Simulation summary

With r2SCAN+rVV10, we obtain for BLu₃O₆ [C2/m] a net moment of 0.00 μB per atom.
Calculations on AgK₃O₂ [P4₂/mcm] with HSE06 yield a net moment of 0.00 μB per atom.
Calculations on Ag₅Ba₂Zn₅ [Amm2] with r²SCAN yield a net moment of 0.00 μB per atom.
With r²SCAN, we obtain for BiGdK₈ [P4/nmm] a net moment of 0.76 μB per atom.
With r²SCAN, we obtain for BF₆Na [P-1] a net moment of 0.00 μB per atom.
Calculations on potassium superoxide (KO₂) [Immm] with r2SCAN+rVV10 (remark: the magnetic order is undecided) yield a net moment of 0.33 μB per atom.
With r2SCAN+rVV10, we obtain for delafossite AgN₂Ta a net moment of 0.00 μB per atom.
With HSEsol, we obtain for BaLi₃Mg₂Sb₃ [P-4m2] a net moment of 0.00 μB per atom.
With r²SCAN, we obtain for O₆UZr₂ [P4₂/nmc] (remark: the magnetic order is undecided) a net moment of 0.00 μB per atom.
Calculations on Sc4Ni3Be3Si2 [Amm2] with PBE yield a net moment of 0.00 μB per atom.
With r²SCAN, we obtain for Ti5As6 [P-31m] a net moment of 0.00 μB per atom.
With HSE06, we obtain for Ba2PtTiO5 [Pmm2] a net moment of 0.00 μB per atom.